Simulation summary

r²SCAN predicts that FrHS2O7 [P-1, no. 2] has a CBM effective mass of 0.54 mₑ.
r2SCAN shifted to the HSE06 gap predicts that Na3AcPu2S6 [C2/m, no. 12] has a long-wavelength refractive index of 2.14, a high-frequency dielectric constant of 4.60, a RI at 589 nm of 2.23, a Δn (long-wavelength limit) of 0.179, a double refraction for 589 nm light of 0.231 and a constringence of 14.
r²SCAN gives MgPd7As2Te2 [I4/mmm, no. 139] a spectral width of the hyperbolic regime of 0.00 eV and a mean imaginary dielectric constant ε₂ due to interband transitions at wavelengths of 800 to 2500 nm of 44.
r2SCAN+rVV10 predicts that Pb3OSeS [P2_1/m, no. 11] has a V_zz at the S nucleus of 3.01 ×10²¹ V/m², a sulfur electric field gradient (EFG) asymmetry parameter of 0.10, a magnitude of e²qQ/h at the S site of 5.06 MHz and a highest S NQR frequency of 2.53 MHz.